Calculations on Ag2 Pd5 Pt1 (Immm) with PET-MAD-S 1.6 (machine-learned potential) yield a bulk modulus K of 160 GPa.